Simulation summary

- cubic NaAgLiRhH6 (space group F-43m, No. 216): r²SCAN (remark: doubtful: the cell and its end members may not have kept one structure) mixing energy relative to Na2LiRhH6 and Ag2LiRhH6 in the Fm-3m structure -7.461 meV atom⁻¹